DFT results

With transition-state theory on ωB97M-V//r2SCAN+rVV10, we obtain for the reaction O-H* + Hf(MeCp)2Me2 → O-Hf(MeCp)2Me* + CH4 (Hf(MeCp)2Me2 = dimethylbis(methylcyclopentadienyl)hafnium) on amorphous SiO2 with 4.1×10¹⁴ OH/cm² (1.45 nm² periodic slab, gas held at 10 Pa) (remark: r2SCAN+rVV10 missed its lab check on sticking probabilities; one patch of a glass that a learned potential made; the slab has a lower form) a log10 of the site-normalized net reaction rate in s⁻¹ at 150 °C, with competing channels neglected of 2.8, a log10 of the site-normalized net reaction rate in s⁻¹ at 250 °C, with competing channels neglected of 1.8, a log10 of the site-normalized net reaction rate in s⁻¹ at 350 °C, with competing channels neglected of 1.2 and a log10 of the site-normalized net reaction rate in s⁻¹ at 450 °C, with competing channels neglected of 0.7.